Calculated properties

| compound | system | theory | remark | ground-state QTAIM charge of Zn [e] | Bader charge of Zn with the core hole (hole charge included) [e] |
|---|---|---|---|---|---|
| bare amorphous InGaZnO4 substrate | surface Zn atom (bonded to 5 O; 3.0 Å below the adsorbate-free surface's top heavy atom) beside reacted AlEt3 (split into C4H10Al (on O) and C2H5 (on Ga)), coverage 0.86 per nm² | r2SCAN on r2SCAN+rVV10 geometries | one small patch, and a learned potential made the glass; other products may be lower | 1.33 | 1.91 |